DFT results

When chlorine substituted for one silicon atom 1.4 Å beneath the silicon-terminated (011) surface of RhSi with the MnP-type structure (indices refer to a cell with b < a < c) is calculated with rev-vdW-DF2 (remark: metastable, as the impurity lies over 1 eV lower away from the site), the Cl height above the topmost atoms of the clean surface is -1.17 Å, the displacement Δr of Cl from its nominal lattice site is 0.26 Å, the shortest d(Cl–Rh) is 2.37 Å, the shortest d(Cl–Si) is 2.73 Å, the Bader charge of the chlorine atom is -0.45 e and the greatest distance moved by a host atom is 0.29 Å. We ran rev-vdW-DF2 on substitutional Cl on one Al site 1.1 Å below the Al-terminated Al<sub>3</sub>Ti(110) surface (structural relaxation displaces chlorine from the site) and found that its Cl height above the topmost atoms of the clean surface is 0.10 Å, its displacement Δr of Cl from its nominal lattice site is 1.20 Å, its shortest d(Cl–Al) is 2.77 Å, its shortest d(Cl–Ti) is 2.85 Å, its Bader charge of the chlorine atom is -0.89 e and its greatest distance moved by a host atom is 0.26 Å. We ran rev-vdW-DF2 on Cl in place of one Ti atom 2.2 Å below the TiN(100) surface (structural relaxation displaces chlorine from the site) (remark: metastable, as the impurity lies over 1 eV lower away from the site) and found that its Cl height above the topmost atoms of the clean surface is -2.58 Å, its displacement Δr of Cl from its nominal lattice site is 0.80 Å, its shortest d(Cl–N) is 2.20 Å, its shortest d(Cl–Ti) is 2.30 Å, its Bader charge of the chlorine atom is -0.41 e and its greatest distance moved by a host atom is 0.54 Å. When Cl in place of one Mo atom 3.0 Å below the Mo(100) surface is calculated with rev-vdW-DF2, the Cl height above the topmost atoms of the clean surface is -3.51 Å, the displacement Δr of Cl from its nominal lattice site is 0.48 Å, the shortest d(Cl–Mo) is 2.48 Å, the Bader charge of the chlorine atom is -0.74 e and the greatest distance moved by a host atom is 0.34 Å. When a single Cl-for-Si substitution in the terminating Si plane of TaSi<sub>2</sub>(10-12) (structural relaxation displaces chlorine from the site) is calculated with rev-vdW-DF2, the Cl height above the topmost atoms of the clean surface is 0.86 Å, the displacement Δr of Cl from its nominal lattice site is 1.67 Å, the shortest d(Cl–Ta) is 2.50 Å, the Bader charge of the chlorine atom is -0.62 e and the greatest distance moved by a host atom is 0.16 Å. When substitutional Cl on one Al site 2.8 Å below the Al-terminated RuAl(100) surface is calculated with rev-vdW-DF2, the Cl height above the topmost atoms of the clean surface is -3.20 Å, the displacement Δr of Cl from its nominal lattice site is 0.38 Å, the shortest d(Cl–Ru) is 2.33 Å, the shortest d(Cl–Al) is 2.71 Å, the Bader charge of the chlorine atom is -0.47 e and the greatest distance moved by a host atom is 0.12 Å. We ran rev-vdW-DF2 on the CoSi<sub>2</sub>(110) slab with one Cl atom substituted at the Si site 3.8 Å below its Co/Si-terminated surface and found that its Cl height above the topmost atoms of the clean surface is -3.77 Å, its displacement Δr of Cl from its nominal lattice site is 0.11 Å, its shortest d(Cl–Co) is 2.28 Å, its shortest d(Cl–Si) is 2.73 Å, its Bader charge of the chlorine atom is -0.49 e and its greatest distance moved by a host atom is 0.18 Å. We ran rev-vdW-DF2 on Cl(ads) on the Ir (100) facet (1.7 chlorine atoms per square nanometre, energetically most favourable site) (remark: the real surface reconstructs, unlike this one) and found that its Cl height above the topmost atoms of the clean surface is 1.97 Å, its shortest d(Cl–Ir) is 2.39 Å and its Bader charge of the chlorine atom is -0.32 e.